Calculated properties

| compound | case | functional | remark | result |
|---|---|---|---|---|
| methylated amorphous SiO2 (a model of SiOCH), with 2.8 Si-CH3 and 1.4 OH per nm², carrying the product of O-H* + Ru(C6H6)(chd) → O-Ru(C6H6)(chd·H)* | reaction Ru(C6H6)(chd·H)* + H2 → RuH(C6H6)(chd·H)* + H* (with that H on an atom that held the fragment), 1.45 nm² cell | r²SCAN+rVV10 | a product has no bond to the surface, and might desorb; one patch of a glass that a learned potential made; other bonds change too; the slab may have a lower form | interatomic distance across the newly formed H–O bond in the relaxed product 0.98 Å; interatomic distance across the newly formed Ru–H bond in the relaxed product 1.59 Å |
| bare amorphous Al2O3 | reaction aniline → NHPh* + H* (by N-H scission), 1.11 nm² cell | r²SCAN+rVV10 | one patch of a glass that a learned potential made | interatomic distance across the newly formed H–O bond in the relaxed product 0.96 Å; interatomic distance across the newly formed N–Al bond in the relaxed product 1.83 Å |
| amorphous HfO2 (6.7 OH/nm²) after dissociative adsorption of MoF6 to MoF5* and F* (one surface O transferred to Mo in the relaxed product) | reaction MoOF5* + H2 → MoHF5(OH)*, surface cell area 1.19 nm² | r²SCAN+rVV10 | one patch of a glass that a learned potential made; the precursor's own reaction is doubtful | interatomic distance across the newly formed H–O bond in the relaxed product 0.97 Å; interatomic distance across the newly formed Mo–H bond in the relaxed product 1.65 Å |